Calculations on the aqueous cleavage of the Si-N bond of Si(OH)3-NH2 (a cluster model of silicon nitride) by HF2⁻ with NH4⁺ (3 further explicit waters, etchant at 1 mol/L, its parts already together, associative path) with r2SCAN-D4/SMD//B3LYP-D4 (remark: this method missed its lab check) yield a Gibbs energy change ΔG for forming the prereaction complex from the separated reactants at 25 °C of -11.6 kJ/mol, a ΔG of TS1 for Si-F bond formation at 25 °C with respect to the separate reactants of 8.4 kJ/mol, a free energy of the adduct intermediate relative to the isolated reactants at 25 °C of -41.7 kJ/mol, a ΔG of TS2 vs. separated reactants (Si–N cleavage, 25 °C) of -25.7 kJ/mol and a product-complex free energy at 25 °C, referenced to the free reactants of -56.5 kJ/mol.
Calculations on the aqueous B(OH)₂-NHSiH₃ + HF₂⁻ reaction (B–N cleavage, SiBN cluster model) (3 further explicit waters, etchant at 1 mol/L, associative path) with DLPNO-CCSD(T)/CBS//B3LYP-D4 plus ωB97M-V/SMD solvation (remark: this method missed its lab check) yield a Gibbs energy change ΔG for forming the prereaction complex from the separated reactants at 25 °C of 21.3 kJ/mol, a Gibbs energy of activation for TS1 measured from the separated reactants (B-F formation and H transfer, 25 °C) of 72.9 kJ/mol, a Gibbs free energy of the first intermediate (adduct) relative to the separated reactants at 25 °C of 44.1 kJ/mol, a Gibbs free energy of TS2 (2 H transfers) relative to the separated reactants at 25 °C of 68.3 kJ/mol, a ΔG of the second intermediate vs. separated reactants (adduct, 25 °C) of 4.1 kJ/mol and a relative Gibbs energy of TS3 (B-N scission, 25 °C, separated reactants = 0) of 30.6 kJ/mol.
Calculations on aqueous-phase rupture of the Si–O linkage in Si(OSiH₃)₂(OH)-OSiH₃, a cluster mimicking SiO₂, by OH⁻ in the presence of N(CH₃)₄⁺ (3 further explicit waters, etchant at 1 mol/L, its parts already together, associative path) with PBE0-D3(BJ)/SMD//B3LYP-D4 (remark: this method missed its lab check) yield a Gibbs energy change ΔG for forming the prereaction complex from the separated reactants at 25 °C of -26.0 kJ/mol, a Gibbs energy of activation for TS1 measured from the separated reactants (Si-O formation and H transfer, 25 °C) of 43.0 kJ/mol, a free energy of the adduct intermediate relative to the isolated reactants at 25 °C of -1.0 kJ/mol, a ΔG of TS2 vs. separated reactants (Si–O cleavage, 25 °C) of 20.7 kJ/mol and a product-complex free energy at 25 °C, referenced to the free reactants of -21.4 kJ/mol.
Calculations on the reaction in water in which HO₂⁻ retains its O–O bond while cleaving the W–O bond of a WO₂(OH)-OWO₂OH cluster used to model WO₃ (3 further explicit waters, etchant at 1 mol/L, a path on which the metal first binds the new group) with ωB97M-V/C-PCM//B3LYP-D4 (remark: this method missed its lab check; includes the metal's uptake of water; the metal may hold too few waters; forms with a further bridge, which can be much lower, were left out) yield a Gibbs energy change ΔG for forming the prereaction complex from the separated reactants at 25 °C of -113.1 kJ/mol, a ΔG(INT1) at 25 °C relative to separated reactants (scissile bond intact, incoming non-water ligand coordinated to the metal) of -108.5 kJ/mol, a G(INT2) − G(separated reactants) at 25 °C (bond intact, new non-aqua ligand on the metal) of -111.7 kJ/mol and a product-complex free energy at 25 °C, referenced to the free reactants of -82.8 kJ/mol.
Calculations on NH₃-assisted hydrolysis of the Sn–O bond in the SnO₂ cluster model Sn(OH)₃-OSn(OH)₃ in aqueous solution (3 further explicit waters, etchant at 1 mol/L, hydrolysis) with ωB97M-V/C-PCM//B3LYP-D4 (remark: this method missed its lab check; includes the metal's uptake of water; the metal may hold too few waters; forms with a further bridge, which can be much lower, were left out) yield a Gibbs energy change ΔG for forming the prereaction complex from the separated reactants at 25 °C of -106.6 kJ/mol, a Gibbs free energy of activation for Sn–O bond cleavage at 25 °C relative to the separated reactants of -69.7 kJ/mol and a product-complex free energy at 25 °C, referenced to the free reactants of -68.4 kJ/mol.
With ωB97M-V/C-PCM//B3LYP-D4, we obtain for the aqueous cleavage of the Si-Si bond of SiH2(OH)-SiH2PH2 (a cluster model of phosphorus-doped silicon) by F⁻ (3 further explicit waters, etchant at 1 mol/L, associative path) (remark: this method missed its lab check) a Gibbs energy change ΔG for forming the prereaction complex from the separated reactants at 25 °C of 21.3 kJ/mol, a ΔG of TS1 for Si-F bond formation at 25 °C with respect to the separate reactants of 47.0 kJ/mol, a Gibbs free energy of the first intermediate (adduct) relative to the separated reactants at 25 °C of 27.0 kJ/mol, a Gibbs energy change from the separated reactants to transition state 2 (Si–Si bond scission) at 25 °C of 39.0 kJ/mol, a ΔG of the second intermediate vs. separated reactants (bond broken, new group bound to the center, 25 °C) of 33.4 kJ/mol and a Gibbs free energy of TS3 (H transfer) relative to the separated reactants at 25 °C of 33.1 kJ/mol.
With r2SCAN-D4/SMD//B3LYP-D4, we obtain for the aqueous cleavage of the Ga-O bond of Ga(OH)2(H2O)-OSi(OH)3 (a cluster model of a silicate of Ga) by water (3 further explicit waters, in pure water, hydrolysis) (remark: this method missed its lab check; includes the metal's uptake of water; the metal may hold too few waters; forms with a further bridge, which can be much lower, were left out) a Gibbs energy change ΔG for forming the prereaction complex from the separated reactants at 25 °C of -27.3 kJ/mol and a product-complex free energy at 25 °C, referenced to the free reactants of -10.3 kJ/mol.
Calculations on the aqueous cleavage of the Si-H bond of Si(BH3⁻)(SiH3)(OH)-H (a cluster model of silicon with boron) by water (3 further explicit waters, in pure water, direct path with no adduct) with ωB97M-V/SMD//B3LYP-D4 (remark: this method missed its lab check) yield a Gibbs energy change ΔG for forming the prereaction complex from the separated reactants at 25 °C of 18.9 kJ/mol, a ΔG_TS relative to the free reactants at 25 °C (Si–O formed, Si–H broken, 3 H transferred) of 147.9 kJ/mol and a product-complex free energy at 25 °C, referenced to the free reactants of -62.1 kJ/mol.
With PBE0-D3(BJ)/SMD//B3LYP-D4, we obtain for Hf–O bond cleavage in Hf(OH)₃-OHf(OH)₃ (a cluster model of HfO₂) by HF together with H₃O⁺ in aqueous solution (3 further explicit waters, etchant at 1 mol/L, its parts already together, a path on which the metal first binds the new group) (remark: this method missed its lab check; includes the metal's uptake of water; the metal may hold too few waters; forms with a further bridge, which can be much lower, were left out) a Gibbs energy change ΔG for forming the prereaction complex from the separated reactants at 25 °C of -132.7 kJ/mol, a ΔG of TS1 for Hf-F bond formation at 25 °C with respect to the separate reactants of -83.8 kJ/mol, a relative free energy of the pre-cleavage intermediate carrying a new non-aqua ligand on the metal (25 °C, sum of isolated reactants set to zero) of -168.0 kJ/mol, a ΔG of TS2 vs. separated reactants (Hf–O cleavage, 25 °C) of -107.3 kJ/mol and a product-complex free energy at 25 °C, referenced to the free reactants of -149.8 kJ/mol.
Calculations on Si–H oxidation in SiH(SiH₃)₂–H (Si model cluster) by ClO⁻(aq) (3 further explicit waters, etchant at 1 mol/L, multistep oxidation) with PBE0-D3(BJ)/SMD//B3LYP-D4 (remark: this method missed its lab check) yield a Gibbs energy change ΔG for forming the prereaction complex from the separated reactants at 25 °C of 42.8 kJ/mol, a ΔG of TS1 for Si-O bond formation at 25 °C with respect to the separate reactants of 53.8 kJ/mol, a free energy of the adduct intermediate relative to the isolated reactants at 25 °C of 50.8 kJ/mol, a Gibbs energy of the second transition state relative to the separated reactants (H-O forms, Si-H breaks and O-Cl breaks, 25 °C) of 79.1 kJ/mol and a product-complex free energy at 25 °C, referenced to the free reactants of -355.6 kJ/mol.
With ωB97M-V/C-PCM//B3LYP-D4, we obtain for the Si–Cl bond-breaking reaction between the F⁻ anion and Si(OH)₃-Cl with water as solvent (3 further explicit waters, etchant at 1 mol/L, associative path) (remark: this method missed its lab check) a Gibbs energy change ΔG for forming the prereaction complex from the separated reactants at 25 °C of -3.8 kJ/mol, a ΔG of TS1 for Si-F bond formation at 25 °C with respect to the separate reactants of 18.5 kJ/mol, a free energy of the adduct intermediate relative to the isolated reactants at 25 °C of -22.3 kJ/mol, a ΔG of TS2 vs. separated reactants (Si–Cl cleavage, 25 °C) of -22.1 kJ/mol and a product-complex free energy at 25 °C, referenced to the free reactants of -89.5 kJ/mol.
With PBE0-D3(BJ)/SMD//B3LYP-D4, we obtain for the aqueous oxidation of the Si-H bond of Si(OSiH3)(SiH3)(OH)-H (a cluster model of silicon with oxygen) by peracetic acid (3 further explicit waters, etchant at 1 mol/L, multistep oxidation) (remark: this method missed its lab check) a Gibbs energy change ΔG for forming the prereaction complex from the separated reactants at 25 °C of 15.7 kJ/mol, a free energy of TS1 with respect to the isolated reactants at 25 °C (Si–O formation with 2 H transfers) of 57.7 kJ/mol, a free energy of the adduct intermediate relative to the isolated reactants at 25 °C of 59.5 kJ/mol, a ΔG‡ of TS2 for H transfer with O–H formation, Si–H cleavage and O–O cleavage at 25 °C, measured from the separated reactants of 80.1 kJ/mol and a product-complex free energy at 25 °C, referenced to the free reactants of -437.1 kJ/mol.
Calculations on Ge-Si bond rupture by the HF₂⁻ anion in aqueous media for the native-oxide-capped SiGe cluster model Ge(OSiH₃)₂(SiH₃)-SiH₃ (3 further explicit waters, etchant at 1 mol/L, associative path) with r2SCAN-D4/SMD//B3LYP-D4 (remark: this method missed its lab check) yield a Gibbs energy change ΔG for forming the prereaction complex from the separated reactants at 25 °C of 24.3 kJ/mol, a Gibbs free energy of the first intermediate (adduct) relative to the separated reactants at 25 °C of 23.6 kJ/mol, a ΔG of the second intermediate vs. separated reactants (bond broken, new group bound to the center, 25 °C) of 131.9 kJ/mol and a product-complex free energy at 25 °C, referenced to the free reactants of -30.5 kJ/mol.
With PBE0-D3(BJ)/SMD//B3LYP-D4, we obtain for the aqueous Sn(OH)₃-OSn(OH)₃ + H₂PO₄⁻ reaction (Sn–O cleavage, SnO₂ cluster model) (3 further explicit waters, etchant at 1 mol/L, a path on which the metal first binds the new group) (remark: this method missed its lab check; includes the metal's uptake of water; the metal may hold too few waters; forms with a further bridge, which can be much lower, were left out) a Gibbs energy change ΔG for forming the prereaction complex from the separated reactants at 25 °C of -50.0 kJ/mol, a ΔG of TS1 for Sn-O bond formation at 25 °C with respect to the separate reactants of -40.0 kJ/mol, a relative free energy of the pre-cleavage intermediate carrying a new non-aqua ligand on the metal (25 °C, sum of isolated reactants set to zero) of -92.8 kJ/mol, a ΔG of TS2 vs. separated reactants (Sn–O cleavage, 25 °C) of -54.8 kJ/mol and a product-complex free energy at 25 °C, referenced to the free reactants of -65.4 kJ/mol.
With r2SCAN-D4/SMD//B3LYP-D4, we obtain for Si-N bond breaking by acid hydrolysis (H₃O⁺, aqueous) in the Si(CH₃)(OH)₂-NHSiH₃ cluster model of SiCN (3 further explicit waters, etchant at 1 mol/L, associative path) (remark: this method missed its lab check) a Gibbs energy change ΔG for forming the prereaction complex from the separated reactants at 25 °C of 17.4 kJ/mol, a ΔG of TS1 for Si-O bond formation at 25 °C with respect to the separate reactants of 42.0 kJ/mol, a free energy of the adduct intermediate relative to the isolated reactants at 25 °C of 25.5 kJ/mol, a free energy of the second transition state (Si–N bond breaking and hydrogen transfer) with respect to the isolated reactants at 25 °C of 32.8 kJ/mol and a product-complex free energy at 25 °C, referenced to the free reactants of -33.8 kJ/mol.
With PBE0-D3(BJ)/SMD//B3LYP-D4, we obtain for the aqueous cleavage of the Si-N bond of Si(NHSiH3)2(OH)-NHSiH3 (a cluster model of silicon nitride) by water (helped by NH4⁺) (3 further explicit waters, etchant at 1 mol/L, associative path) (remark: this method missed its lab check) a Gibbs energy change ΔG for forming the prereaction complex from the separated reactants at 25 °C of 18.5 kJ/mol, a Gibbs energy of activation for TS1 measured from the separated reactants (Si-O formation and H transfer, 25 °C) of 89.2 kJ/mol, a Gibbs free energy of the first intermediate (adduct) relative to the separated reactants at 25 °C of 42.7 kJ/mol, a ΔG of the second intermediate vs. separated reactants (adduct, 25 °C) of 38.0 kJ/mol and a product-complex free energy at 25 °C, referenced to the free reactants of -12.3 kJ/mol.